DFT results

## one Co adatom on strained Ag(111) (ε<sub>xx</sub> = ε<sub>yy</sub> = +3%)
transition-state theory on r2SCAN+rVV10 results
remark: not checked against measurements; only a scale, as the barrier is under 3 kT
hopping rate per path in the easiest direction at 25 °C: 3.5e+11 s⁻¹
hopping rate per path in the easiest direction at 100 °C: 5.1e+11 s⁻¹
hopping rate per path in the easiest direction at 250 °C: 7.8e+11 s⁻¹
hopping rate per path in the easiest direction at 400 °C: 9.9e+11 s⁻¹

## *HCOOH → *CHOH + *O on CH<sub>2</sub>CHCH<sub>2</sub>*-precovered Ru(0001), 2.9 CH<sub>2</sub>CHCH<sub>2</sub>* nm⁻², periodic surface cell of 1.02 square nanometres
harmonic transition-state theory on rev-vdW-DF2 results
remark: this method missed its lab check on clean surfaces' barriers; any barrier to entering the layer is left out
log10(reaction probability per collision from the gas) at 300 °C, site blocking by the layer ignored: -3.1

## the reaction Ni(iPr-dad)2* → Ni(iPr-dad)* + iPr-dad* on Ni/Si-terminated NiSi(111) precovered with 3.9 I per nm², 1.54 nm² cell, iPr-dad: 1,4-diisopropyl-1,4-diazabutadiene
optB88-vdW//rev-vdW-DF2 results
remark: the same calculation in rev-vdW-DF2 missed its lab check on clean surfaces' barriers; a lower path may have been missed; any barrier to entering the layer is left out
TS energy vs. gas-phase reactant: -0.65 eV

## cubic MgZn<sub>3</sub>Se<sub>4</sub> (space group P-43m, No. 215), Fe<sub>Zn</sub> center, alloy with an ordered atomic arrangement
r2SCAN with HSE06 band edges results
remark: such peaks were too low in GaN; this method missed its lab check on levels
photoluminescence peak energy for radiative recombination of a conduction-band electron with the defect in charge state +1: 1.45 eV

## surface reaction HCOOH_ads → HCO_ads + OH_ads on Mo(321) with an I precoverage of 5.4 × 10¹⁴ atoms/cm², periodic surface cell of 1.11 square nanometres
harmonic transition-state theory on r2SCAN+rVV10//rev-vdW-DF2 results
remark: the same calculation in rev-vdW-DF2 missed its lab check on clean surfaces' barriers; the layer rearranges into a higher form than its reference, and a lower one may exist; any barrier to entering the layer is left out
log10(reaction probability per collision from the gas) at 300 °C, site blocking by the layer ignored: -1.1

## cleavage of the Sc–O bond of Sc(OH)<sub>2</sub>(H<sub>2</sub>O)–OSi(OH)<sub>3</sub>, a molecular model of scandium silicate, by HF together with H<sub>3</sub>O⁺ in water, pathway with the new ligand coordinating to the metal first, 3 additional explicit waters, preformed etchant complex at 1 mol/L
LC-ωPBE-D3(BJ)/SMD//B3LYP-D4 results
remark: this method missed its lab check; includes the metal's uptake of water; the metal may hold too few waters; forms with a further bridge, which can be much lower, were left out
ΔG(separated reactants → product complex) at 25 °C: -121.0 kJ mol⁻¹

## amorphous In-Ga oxide (In:Ga = 1:1), In atom (neighbours O at 2.08, 2.08, 2.10, 2.14 and 2.28 Å; nearest metal In at 3.03 Å; 2.28 Å from the defect) at an O vacancy (charge +2; the missing O was bonded to 1 In and 2 Ga; nearest metals Ga at 2.1 Å, In at 2.3 Å, Ga at 2.4 Å, Ga at 3.0 Å and In at 3.5 Å)
LAK ΔSCF on r2SCAN geometries results
remark: not checked against measurements; a learned potential made the glass; without the cell's charged background, about 0.2 eV higher per unit of positive charge
In 3d binding energy relative to the average for indium in the defect-free film: 0.29 eV

## Sc(Me-amd)3 adsorbed on Sc/Si-terminated ScSi(010) (axes c < a < b), Me-amd: N,N'-dimethylacetamidinate
RPBE//rev-vdW-DF2 results
remark: the same calculation in rev-vdW-DF2 missed its lab check
surface binding energy of the adsorbate, E<sub>b</sub> (negative if bound): -0.87 eV
formation energy relative to Sc(s), CH<sub>4</sub>(g), NH<sub>3</sub>(g) and H<sub>2</sub>(g): 12.06 eV